| compound | symmetry | system | functional | remark | result | measured |
|---|---|---|---|---|---|---|
| Pb$_{3}$WS$_{6}$ | Fm$\bar{3}$m | - | PET-MAD-S 1.6 (machine-learned potential) | - | formation energy -0.2 eV per atom | - |
| TiV$_{2}$Ir$_{5}$ | Ibam | - | PBE | - | lattice constant a 5.428 Å; lattice constant b 10.89 Å; lattice constant c 7.788 Å | - |
| LiInC12 | P6/mmm | - | PBEsol | without LO-TO splitting | highest zone-center phonon frequency 1428 cm⁻¹ | - |
| SnSi$_{2}$Ge$_{3}$ | Imm2 | +0.5% uniaxial strain along [001] | SevenNet-0 (machine-learned potential) | without LO-TO splitting | highest zone-center phonon frequency 335 cm⁻¹ | - |
| Zn$_{2}$Sn$_{3}$O$_{8}$ | P6$_{3}$mc | -3% biaxial strain in the (0001) plane, other dimensions held | PBEsol | - | mean distance to the nearest neighbour 1.988 Å; shortest distance from O to its first shell of neighbours 1.947 Å; longest distance from O to its first shell of neighbours 2.198 Å | - |
| Ge$_{2}$Bi$_{2}$Te$_{5}$ | R3m | +1% biaxial strain in the (0001) plane | rev-vdW-DF2 | - | lattice constant a 4.330 Å; lattice constant c 53.49 Å; density 6.888 g/cm³; mean distance to the nearest neighbour 2.999 Å; shortest distance from Te to its first shell of neighbours 2.861 Å; longest distance from Te to its first shell of neighbours 3.295 Å | unstrained Ge2Bi2Te5 (trigonal, P-3m1): density 7.28 g/cm³ (87 K, calculated from lattice parameters) |
| Mn$_{2}$Zn$_{3}$Ga$_{2}$ | Pnma | - | PBE | - | net magnetic moment 0.8 μB per atom | - |
| LiAsF6 | R-3 | +1.12% shear strain between [11-20] and [1-100] | PBEsol | - | static dielectric constant 6 | - |
| Ca$_{2}$TiPtO$_{6}$ | C2/m | +1% biaxial strain in the (010) plane | MACE-MPA-0+D3(BJ) (machine-learned potential) | - | energy relative to the unstrained cell 2.617 meV/atom; mean in-plane stress, positive in tension 3.654 GPa | - |
| InGaO3 | Cm | +1% uniaxial strain along [001] | PBE0@PBE | - | theoretical band gap 3.4 eV | unstrained InGaO3 (β-Ga2O3 type, C2/m): band gap 3.3 eV (approximate) |
| Ba$_{3}$Si$_{2}$ | P4$_{3}$2$_{1}$2 | - | PET-OMAD-S (machine-learned potential) | without LO-TO splitting | highest zone-center phonon frequency 343 cm⁻¹ | - |
| Sr$_{3}$Nb$_{2}$O$_{8}$ | R$\bar{3}$m | - | PBEsol | doubtful | hole mass (harmonic mean over directions) 2.298 m_e | - |
| BaTi$_{2}$O$_{5}$ | C2/m | -3% biaxial strain in the (001) plane | PBE | - | longest distance from O to its first shell of neighbours 2.231 Å; strain normal to the (001) plane 4.913 % | - |
| TiSiO$_{4}$ | Cmmm | - | LDA | - | transverse speed of sound in a polycrystal 5.964 km/s; elastic Debye temperature 951.6 K | - |
| rock-salt SnP | Fm$\bar{3}$m | +1.5% uniaxial strain along [001] | PBEsol | - | density 5.873 g/cm³; mean distance to the nearest neighbour 2.750 Å; shortest distance from P to its first shell of neighbours 2.750 Å; longest distance from P to its first shell of neighbours 2.799 Å; mean transverse strain -0.277 % | SnP (NaCl type, Fm-3m): density 5.86 g/cm³ (high-pressure phase quenched to ambient, powder X-ray diffraction) |
| cubic InP | F$\bar{4}$3m | - | r2SCAN | - | theoretical smallest direct gap 1.041 eV | band gap 1.34 eV (zinc blende, 300 K) |